{"compound": "Nb2TaCN2", "space_group": "Imm2, No. 44", "method": "DFT-PBE", "bulk elastic modulus [GPa]": 291}